Computed values

DFT (PBEsol) gives Lu4SbSe3 (I4/mmm) a bulk modulus of 85 GPa.
r2SCAN meta-GGA gives trigonal ordered Hf0.5Ti1.5SiC3 (No. 156) (+1.6% uniaxial strain along [11-20]) a hole mass (harmonic mean over directions) of 2.254 m_e.
r2SCAN meta-GGA gives trigonal MgSr2Te3 (No. 164) (P-3m1 order with 17% unlike pairs) a formation energy of -1.64 eV per atom.
r2SCAN meta-GGA gives tetragonal ReCaBa2O6 (No. 87) a density of states within about 0.2 eV of the Fermi level of 0.499 states/eV per atom.